First-principles data

Q: What does DFT (PBEsol) give for Rb4MoSe2S2 [Cmm2] (remark: doubtful: it includes the strain energy of another functional's geometry)?
A: The energy of mixing from Rb4MoS4 and Rb4MoSe4 in the P-43m structure is 0.485 meV/atom.